crystal, system, method, remark, result
Mg_Zn + Mg_Zn defect pair at the 180° domain wall parallel to (21-30) in hexagonal wurtzite ZnO, "IDB*-type boundary kinked every 2½ cells, advancing by displacement of its kinks, defect in the 0 charge state occupying (0.333, 0.667, 0) and (-0.333, 0.333, -0.5) of the non-polar parent structure's cell, 89 Å² of wall per defect", r2SCAN+rVV10, not checked against measurements, "defect binding energy at the domain wall, where positive values favor binding 0.027 eV; absolute domain-to-domain energy difference of the defect 0.000 eV"
yttrium replacing hafnium paired with a vacancy of oxygen at the 180-degree domain wall on (100) in polar orthorhombic (Pca21) HfO2, "tetragonal mode unflipped at the wall, zero polar-layer shift, total defect charge +1, sites (0, 0, 0) and (0.25, -0.25, -0.25) of the nonpolar prototype cell, 3-fold O site, areal pair density 1/(51 Å²)", HSE06 on r2SCAN+rVV10 geometries, "not checked against measurements; the wall slides freely from some places; the fixed cell favours places midway through a step; the wall is held partway through a step, so it depends on the defects' spacing; uncorrected for its images' field, which can attract the wall", "defect binding energy at the domain wall, where positive values favor binding 0.373 eV"
Sc in place of Ga paired with O in place of N at the 180° domain wall on (21-30) in wurtzite GaN, "an IDB* with a kink every 2½ cells, whose step moves those kinks, charge +1, defect at (0.333, 0.667, 0) and (-0.333, 0.333, 0) of the non-polar parent's cell, one defect per 87 Å² of wall", HSE06 on r2SCAN+rVV10 geometries, "not checked against measurements; uncorrected for its images' field, which can attract the wall", "defect binding energy at the domain wall, where positive values favor binding 0.269 eV; absolute domain-to-domain energy difference of the defect 0.000 eV"
Fe_Ti–V_O defect dipole at a (100) 180° ferroelectric domain wall in tetragonal BaTiO3, "with a and b clamped to SrTiO3, charge +1, defect at (0.5, 0.5, 0.5) and (0.5, 0.5, 0) of the non-polar parent's cell, one defect per 65 Å² of wall", PBEsol on r2SCAN+rVV10 geometries, "not checked against measurements; the defect partly reverses its neighbours; uncorrected for its images' field, which can attract the wall", "defect binding energy at the domain wall, where positive values favor binding 0.029 eV; absolute domain-to-domain energy difference of the defect 0.023 eV"
Y in place of Zr paired with a vacancy of O at the 180° domain wall on (010) in polar orthorhombic (Pca21) ZrO2, "with the tetragonal pattern kept and the polar layers in register, charge +1, defect at (0, 0, 0) and (-0.25, -0.25, 0.25) of the non-polar parent's cell, 3-fold O site, one defect per 54 Å² of wall", PBEsol on r2SCAN+rVV10 geometries, "not checked against measurements; the wall slides freely from some places; uncorrected for its images' field, which can attract the wall", "defect binding energy at the domain wall, where positive values favor binding 1.006 eV"
B in place of Al at the 180° domain wall on (21-30) in wurtzite AlN, "an IDB* with a kink every 2½ cells, whose step moves those kinks, at -2% biaxial strain across the polar axis, charge 0, one defect per 81 Å² of wall", LDA on r2SCAN+rVV10 geometries, not checked against measurements, "defect binding energy at the domain wall, where positive values favor binding 0.287 eV; absolute domain-to-domain energy difference of the defect 0.000 eV"
Sc substituting for Al paired with O substituting for N at the 180° domain wall on (10-10) in wurtzite AlN, "IDB* inversion domain boundary, zigzag, net defect charge +1e, x, y, z = (0.333, 0.667, 0) and (0.667, 0.333, 0) in the nonpolar parent phase, one defect in every 93 Å² of boundary", r2SCAN+rVV10, "not checked against measurements; uncorrected for its images' field, which can attract the wall", "defect binding energy at the domain wall, where positive values favor binding 0.090 eV; absolute domain-to-domain energy difference of the defect 0.000 eV"
"N on the O sublattice at the 180° domain boundary on (110) in polar orthorhombic Hf0.5Zr0.5O2 (Pca2_1, No. 29)", "with the tetragonal pattern reversed and the polar layers in register, cations ordered in planes that alternate along c, charge -1, defect at (0.25, 0.75, 0.25) of the non-polar parent's cell, 3-fold O site, one defect per 74 Å² of wall", HSE06 on r2SCAN+rVV10 geometries, "not checked against measurements; uncorrected for its images' field, which can attract the wall", "defect binding energy at the domain wall, where positive values favor binding -0.008 eV; absolute domain-to-domain energy difference of the defect 0.001 eV"